* amorphous InGaZnO4, O atom (neighbours Ga at 1.86 Å (which has 4 O), Zn at 2.03 Å (5 O), In at 2.20 Å (6 O), In at 2.31 Å (6 O); 3.73 Å from the defect) at an O vacancy holding one H (charge +1; as H on metal; the missing O was bonded to 1 In, 2 Ga and 1 Zn; nearest metals Zn at 2.0 Å, Ga at 2.2 Å, In at 2.3 Å, Zn at 3.3 Å and Ga at 3.4 Å): HSE06 ΔSCF on r²SCAN geometries (remark: not checked against measurements; a learned potential made the glass; includes a lasting rearrangement of the glass; without the cell's charged background, about 0.2 eV higher per unit of positive charge) XPS chemical shift ΔEb of the O 1s level relative to its mean in the defect-free film 0.16 eV
* diamond cubic Si [Fd-3m], interstitial H next to interstitial O, charge -1, atom: O with 2 Si at 1.60 to 1.68 Å, part of the defect: PBEsol ΔSCF on r²SCAN geometries (remark: such values missed their lab check; one k-point can split like atoms by about 0.3 eV) O 1s binding energy minus that of interstitial oxygen in charge state 0 -0.90 eV